Calculated properties

With rev-vdW-DF2, we obtain for the reaction Hf(NH)I3* → HfI3* + NH* on Hf/N-terminated HfN(100) (remark: this method missed its lab check; no saddle was found on the path) an energy of the proposed path's top above the adsorbed reactant of 2.53 eV.
With RPBE//rev-vdW-DF2, we obtain for the elementary step RuOF4* → RuF4* + O* on Si-covered Ru(0001) with 11.8 preadsorbed Si atoms per nm² (slab cell with a surface area of 1.02 nm²) (remark: the surface itself rearranges; an adsorbed state may be short-lived; it may split as it lands; the layer has a lower arrangement that the search missed; no saddle was found on the path; further bonds break past the saddle) an energy of the proposed path's top above the adsorbed reactant of 0.00 eV.